Calculated properties

crystal & space group & theory & bulk modulus B0 [GPa] \\
\hline
rock-salt HoTe & Fm-3m & r²SCAN & 71 \\